{"compound": "amorphous SiO₂ with 4.1 OH groups/nm²", "system": "O atom (in ClH2OSi; bonded to H and Si; donating an H bond to O) of the adsorbed product of the step O-SiHCl2* + H2O → O-SiHCl(OH)* + HCl (earlier: SiHCl3 binds at O-H and loses Cl as HCl), adsorbed at a surface density of 0.69 × 10¹⁴ per cm²", "method": "r2SCAN on r2SCAN+rVV10 geometries", "remark": "one small patch, and a learned potential made the glass; the surface is metastable, as it has a lower form; the product may have lower forms", "initial-state Bader charge of O (no core hole) [e]": -1.51, "final-state partial charge on O from Bader analysis, including the charge of the core hole [e]": -0.93, "ΔN_Bader of the adsorbate (core-hole state minus ground state, overestimates charge transfer)": 0.13}
{"compound": "(1̄11)-oriented monoclinic HfO₂ after surface hydroxylation (2.3 × 10¹⁴ terminal and 2.3 × 10¹⁴ bridging OH groups/cm²)", "system": "surface O atom (bonded to Hf, and to Zr of the adsorbate; accepting an H bond from N, accepting an H bond from O; level with the adsorbate-free surface's top heavy atom) beside reacted Zr(NMe2)4 (split into C6H18N3Zr (on Hf and O) and C2H7N (with H from the slab, with no bond to the surface)), adsorbed at a surface density of 0.76 × 10¹⁴ per cm²", "method": "r2SCAN on r2SCAN+rVV10 geometries", "remark": "other products may be lower", "initial-state Bader charge of O (no core hole) [e]": -1.26, "final-state partial charge on O from Bader analysis, including the charge of the core hole [e]": -0.78}
{"compound": "alpha-alumina", "system": "Sb atom occupying an Al lattice site, charge state -2", "method": "DFT (r2SCAN)", "QTAIM charge of a single O atom 4.2 Å away from the defect centre [e]": -1.66}